## SiC [F-43m], In on Si's site at the C core of the 90° Shockley partial, Burgers vector 1/6⟨112⟩, line along ⟨110⟩, glide plane (111), core structure: glide set, with the double-period reconstruction, one defect per 12.3 Å of line
r²SCAN results
shortest interatomic distance from In in the bulk crystal (charge state -1): 2.12 angstrom
q_Löwdin(In), bulk, defect charge -1: 0.66 e

## interstitial In in amorphous Ga₂O₃, q = +3, ensemble mean over amorphous models, lowest-energy site in each
r²SCAN results
remark: this method missed its lab check; a learned potential made the glass
distance between In and the closest atom: 2.08 angstrom